Calculations on Tl3Cu2CdF9 in C2, monoclinic with r²SCAN+U yield a hull distance of 9 meV/atom, a mass density of 7.54 g/cm3 and a formation energy per atom including spin-orbit coupling of -2.001 eV per atom.
Calculations on TiMoAl6 in P4/mmm, tetragonal with r2SCAN meta-GGA yield an absorption cross section per particle volume (C_abs/V) for a small sphere immersed in water, 400 to 700 nm of 8.1 μm²/μm³ and an absorption cross section per particle volume (C_abs/V) for a small sphere immersed in water, 700 to 1350 nm of 2.4 μm²/μm³.
Calculations on SmAuSn in P63mc, hexagonal with r2SCAN meta-GGA yield a reflectance at 450 nm of 54 %, a reflectance at 550 nm of 58 %, a reflectance at 633 nm of 57 % and a reflectance at 650 nm of 57 %.
With r2SCAN meta-GGA, we obtain for ScZr2As3 in C2/m, monoclinic an absorption cross section per particle volume (C_abs/V) for a small sphere immersed in water, 400 to 700 nm of 13 μm²/μm³ and an absorption cross section per particle volume (C_abs/V) for a small sphere immersed in water, 700 to 1350 nm of 8.6 μm²/μm³.
With r2SCAN meta-GGA, we obtain for LaMg2Zn4 in I4/mmm a ΔHf of -0.3 eV per atom.
With r2SCAN meta-GGA, we obtain for BaSrCu2S2F2 in P4mm, tetragonal a splitting of the top two valence bands of 0.00 eV.
With r²SCAN+rVV10, we obtain for K2Ag2TeSe4 in C2/m, monoclinic a Re εr at 633 nm wavelength of 17 and an imaginary relative permittivity (2nk) at 633 nm of 10.
With r2SCAN meta-GGA, we obtain for Zr2Co3Ga4 in Fmmm, orthorhombic an ωp of 2.69 eV, an RMS Fermi velocity of 2.63 ×10⁵ m/s, a ρλ of 20.5 ×10⁻¹⁶ Ω m², an ωp,min of 2.07 eV, an ωp,max of 3.18 eV and a product of bulk resistivity and mean free path (ρ0λ) along the optimal axis of 16.3 ×10⁻¹⁶ Ω m².
Calculations on Rb2Mg(CO3)2 in R-3m, rhombohedral with r2SCAN meta-GGA yield a Vzz(Rb) of 3.66 ×10²¹ V/m², a ηQ(Rb) of 0.00, an absolute value of the nuclear quadrupole coupling constant of rubidium of 11.8 MHz, a max. NQR freq. (Rb) of 5.91 MHz, a Vzz(Mg) of 0.76 ×10²¹ V/m² and a ηQ(Mg) of 0.00.
With HSE06 hybrid DFT, we obtain for Ba6Bi3As in P21/c, monoclinic a calculated minimum direct band gap of 0.96 eV, a calculated energy gap including spin-orbit interaction of 0.64 eV and a calculated smallest direct gap including spin–orbit coupling (SOC) of 0.65 eV.
Calculations on Ta6Nb5Sb in Immm, orthorhombic with r2SCAN meta-GGA yield a bare Drude plasma energy of 3.12 eV, a lowest principal unscreened plasma frequency of 2.99 eV, an energy of the lowest plasmon mode of 21.06 eV, a −ε1/ε2 at 633 nm of 0.18, a fraction of incident sunlight absorbed by an opaque specimen of 36 % and a luminous transmittance of a 10 nm thick film of 25 %.
With r²SCAN+rVV10, we obtain for NaPaCl14 in P1 a hull distance of 37 meV/atom, an energy of cohesion of 2.81 eV per atom, a mass density of 2.68 g/cm3 and a formation energy per atom including spin-orbit coupling of -1.166 eV per atom.
With r²SCAN+rVV10, we obtain for K3Ac2BiSe6 in C2/m, monoclinic an electron effective mass along a direction 10° from the reciprocal axis c* of 0.76 m₀, an electron effective mass in a direction tilted 10 degrees from the a axis of 1.4 m₀ and an electron effective mass along the b axis of 1.5 m₀.
Calculations on the 99Ru Mössbauer spectrum of Y2Co3Ru3B4 in P2/m, monoclinic with r2SCAN meta-GGA yield a ⟨δ⟩ relative to Ru metal of -0.13 mm/s.
Calculations on Sr2Mg3Ga2 in C2/m, monoclinic with r2SCAN meta-GGA yield a hyperbolic bandwidth of 0.00 eV and a ⟨ε2^inter⟩ (800–2500 nm) of 35.
With r²SCAN+U+rVV10, we obtain for RbK2VBr6 in R3 a magnetization of 0.067 T.
With r2SCAN meta-GGA, we obtain for MnFeZnGa in I-4m2, tetragonal a resistivity–mean free path product along the worst axis of 13.5 ×10⁻¹⁶ Ω m² and a charge-current spin polarization Pj of 60 %.
Calculations on Cu4SnP10 in R3m, rhombohedral with r2SCAN meta-GGA yield a splitting of the top two valence bands of 0.02 eV.
With r2SCAN meta-GGA, we obtain for Sc8AuGa2 in C2/m, monoclinic a N_3d(EF) of Sc in states/(eV·Sc atom) of 0.79, a N_5d(EF) of Au in states/(eV·Au atom) of 0.15, a N_4s(EF) of Ga in states/(eV·Ga atom) of 0.012 and a N_4p(EF) of Ga in states/(eV·Ga atom) of 0.16.
With r²SCAN+rVV10 shifted to the HSE06 gap, we obtain for TlAmBr3 in Cmcm, orthorhombic a static refractive index n(0) of 2.13, an electronic dielectric constant of 4.52, an optical constant n at 589 nm of 2.35, an optical birefringence (λ → ∞) of 0.127, a 589 nm birefringence of 0.297 and an E_onset (direct absorption, α = 1/μm) of 1.72 eV.
Calculations on BaMgAlGe2 in I-4m2, tetragonal with r2SCAN meta-GGA yield a volume of 24 Å³/atom.
Calculations on Zr2Fe in I4/mcm with r2SCAN meta-GGA yield a DOS(EF) of 1.25 per eV per atom.
With r2SCAN meta-GGA, we obtain for TiNbZn in P4/nmm, tetragonal a resistivity–mean free path product along the worst axis of 20.8 ×10⁻¹⁶ Ω m².
With r2SCAN meta-GGA, we obtain for TiNb14Al in P4/mmm a ΔHf of 0.0 eV per atom.
With r²SCAN+rVV10, we obtain for rhombohedral graphite (carbon) a Re εr at 633 nm wavelength of 4.6 and an imaginary relative permittivity (2nk) at 633 nm of 5.8.
With r2SCAN meta-GGA, we obtain for Y3Ga8 in C2/m, monoclinic (remark: metallic, and in good metals electrons carry most of the heat) a B/G ratio of 1.46, a longitudinal wave velocity of 4.97 km s⁻¹, a transverse speed of sound of 2.98 km s⁻¹, an average sound speed v_avg of 3.29 km s⁻¹, a ΘD of 362 K and a theoretical minimum κL of 0.83 W m⁻¹ K⁻¹.
With r2SCAN meta-GGA, we obtain for BaAgMnSe3 in P21/m, monoclinic a DOS(EF) of 0.25 per eV per atom.
Calculations on ammonium bromide phase III with r2SCAN meta-GGA yield a r²SCAN bandgap excluding SOC of 4.95 eV.
Calculations on Ag3InTiSe4 in P-43m with r²SCAN+rVV10 yield an electron DOS mass mde of 2.6 m₀, a conduction band effective density of states Nc at 300 K of 1e+20 cm⁻³, a CB1–CB2 separation of 0.37 eV, a hole effective mass mh* of 0.75 m₀, a density-of-states mass md* for holes of 1.9 m₀ and a valence band effective density of states Nv at 300 K of 6.8e+19 cm⁻³.
Calculations on CaLaCuGaO5 in Cm, monoclinic with r2SCAN meta-GGA yield an electron effective mass m* of 1.50 m₀.
Calculations on Sc4AgAuGa2 in R-3m, rhombohedral with r2SCAN meta-GGA yield a N_3d(EF) of Sc in states/(eV·Sc atom) of 0.81, a N_4d(EF) of Ag in states/(eV·Ag atom) of 0.086, a N_5d(EF) of Au in states/(eV·Au atom) of 0.096, a N_4s(EF) of Ga in states/(eV·Ga atom) of 0.013 and a N_4p(EF) of Ga in states/(eV·Ga atom) of 0.16.
Calculations on MgCoSnO4 in Imma, orthorhombic with r²SCAN+U yield an elastic stiffness C11 of 230 GPa, an elastic stiffness C12 of 80.4 GPa, an elastic stiffness C13 of 121 GPa, an elastic stiffness C22 of 299 GPa, an elastic stiffness C23 of 123 GPa and an elastic stiffness C33 of 208 GPa.